Calculated properties

With r²SCAN, we obtain for Zr2In2N in R-3m an average volume per atom of 19.3 Å³ per atom.
Calculations on ordered MgZn0.25Cd0.75Al in P-43m with PET-OMAD-S (machine-learned potential) yield an average volume per atom of 21.4 Å³ per atom.